Calculated properties

r²SCAN+rVV10 run on α-cristobalite SiO2(101) with a single-silanol density of 4.9 nm⁻², band of the Hf-N stretch of N bonded to two C, Hf and Zn (mixed with the skeletal bend at N bonded to two C, Hf and Zn; skeletal bend at Zn bonded to N and three O; one mode per cell) at the reacting site after the step Zn-O-H* + Hf(NMe2)4 → Zn-O-Hf(NMe2)3* + HNMe2 (earlier: ZnMe2 binds at O-H and loses Me as CH4, then H2O replaces the grafted group's Me with OH, releasing CH4), 1.6 nm² cell (remark: the product may have lower forms) finished: average interatomic distance in the bonds that stretch = 2.171 Å, interatomic force constant along the bond axis, from the Cartesian Hessian = 9.8 eV/Å², band composition (share of the assigned motion) = 27 %